DFT results

- orthorhombic CsPdNpSe₃ (Cmcm, No. 63), 237Np Mössbauer resonance: r²SCAN+rVV10 isomer shift against NpAl2 (Np) 3 mm/s
- trigonal InNpVCl₆ (P3̄1c, No. 163), 237Np Mössbauer resonance: r2SCAN meta-GGA isomer shift against NpAl2 (Np) 29 mm/s
- trigonal TlPbNpBr₆ (P3̄1c, No. 163), 237Np Mössbauer resonance: r2SCAN meta-GGA isomer shift against NpAl2 (Np) 29 mm/s
- monoclinic NaPb₂NpBr₈ (P2/m, No. 10), 237Np Mössbauer resonance: r2SCAN meta-GGA isomer shift against NpAl2 (Np) 29 mm/s